r2SCAN gives hexagonal Hf₂Re₃Fe [No. 194] an energy gain of noncollinear order over the lowest collinear state of 0.0 meV per magnetic atom, a stabilisation energy of non-collinear magnetic order at fixed crystal structure of 0.0 meV per magnetic atom, an energy gain of noncoplanar order over the lowest coplanar or collinear state of 0.0 meV per magnetic atom, a stabilization energy of the most stable spin configuration found, collinear or not, relative to the trial's own configuration of 0.0 meV per magnetic atom, a net magnetic moment per magnetic atom with unconstrained spin directions of 0.00 Bohr magnetons and a magnetization allowing for noncollinear spins of 0.00 T.

r2SCAN predicts that triclinic Li₂Fe₅S₈ [No. 1] has an energy gain of noncollinear order over the lowest collinear state of 0.0 meV per magnetic atom, a stabilisation energy of non-collinear magnetic order at fixed crystal structure of 0.0 meV per magnetic atom, an energy gain of noncoplanar order over the lowest coplanar or collinear state of 0.0 meV per magnetic atom, a stabilization energy of the most stable spin configuration found, collinear or not, relative to the trial's own configuration of 0.0 meV per magnetic atom, a net magnetic moment per magnetic atom with unconstrained spin directions of 0.80 Bohr magnetons and a magnetization allowing for noncollinear spins of 0.15 T.

r2SCAN predicts that trigonal Tl₄MnS₃ [No. 156] has an energy gain of noncollinear order over the lowest collinear state of 0.0 meV per magnetic atom, a stabilisation energy of non-collinear magnetic order at fixed crystal structure of 0.0 meV per magnetic atom, an energy gain of noncoplanar order over the lowest coplanar or collinear state of 0.0 meV per magnetic atom, a stabilization energy of the most stable spin configuration found, collinear or not, relative to the trial's own configuration of 0.0 meV per magnetic atom, a net magnetic moment per magnetic atom with unconstrained spin directions of 0.00 Bohr magnetons and a magnetization allowing for noncollinear spins of 0.00 T.